PET-MAD-S 1.6 (machine-learned potential) run on Ga3AsSb2 (P3m1, no. 156) finished: V/N = 27 Å^3/atom
r²SCAN run on Ta2TiC3 (Immm, no. 71), (001) facet, 9.3 Å slab finished: mean nearest-neighbor separation = 2.155 Å, vertical distance between the film's topmost and bottommost nuclei = 7.814 Å, shortest nearest-neighbor distance = 2.092 Å
PBE run on ZrGeO4 (zirconium orthogermanate) (I4_1/a, no. 88) (remark: doubtful: it includes the strain energy of another functional's geometry) finished: ΔH_f = -2.5 eV per atom
PBEsol run on GaSc3O6 (R3) finished: max. Γ phonon freq. (computed cell) = 641.9 cm⁻¹
PBEsol run on In3GaTe4 (P-1) finished: frequency of the lowest Γ-point optical mode (negative values denote imaginary frequencies) = 55.66 cm⁻¹
AM05 run on HfPdAl (F-43m, no. 216), (110) facet, 8.7 Å slab finished: density of electronic states g(E) within roughly 0.2 eV on either side of the Fermi level = 0.990 states/eV per atom
PBEsol run on ordered CdS0.25Se0.75 (Cm, no. 8), (010) facet, 4.3 Å slab finished: mean nearest-neighbor separation = 2.505 Å, vertical distance between the film's topmost and bottommost nuclei = 2.784 Å, shortest nearest-neighbor distance = 2.442 Å
PBE run on NbSiC2 (R3m, no. 160), (11-20) facet, 8.0 Å slab finished: work function Φ = 4.0 eV